Simulation summary

Task: estimate the r²SCAN+U+rVV10 result for the (010) surface of BaGd2NiO5 in Immm.
Answer: surface energy σ 1.20 J/m²

Task: estimate the r²SCAN result for hexagonal scandium cobalt arsenide (ScCo₆As₄) in P6̄m2.
Answer: bulk elastic modulus 162 GPa

Task: estimate the r²SCAN+rVV10 result for rhombohedral InHgPTe in R3m.
Answer: total magnetic moment per atom 0.00 Bohr magnetons per atom

Task: estimate the r²SCAN result for monoclinic manganese rhodium telluride (Mn₂RhTe₆) in P2₁/c.
Answer: total magnetic moment per atom 0.00 Bohr magnetons per atom

Q: What does r²SCAN give for a (101)-oriented surface of orthorhombic hafnium zirconium nitride (HfZr₂N₄) in Pnma?
A: The ionization potential is 5.35 eV.

Task: estimate the r²SCAN result for the (001) surface of monoclinic AlNbO4 in C2/m (remark: with the H2O split).
Answer: H₂O adsorption energy (ΔE_ads) at a cationic metal or metalloid center -1.15 eV and ΔΔE_ads(H₂O − NH₃) at a metal/metalloid ion site -0.12 eV

Q: What does r²SCAN+rVV10 give for hexagonal titanium germanide (Ti₂Ge) in P6₃/mmc?
A: The bulk elastic modulus is 141 GPa.

Task: estimate the r²SCAN+D4 result for monoclinic niobium selenide (NbSe₃) in P2₁/m.
Answer: exfoliation energy (E_exf) 19.29 meV/Å²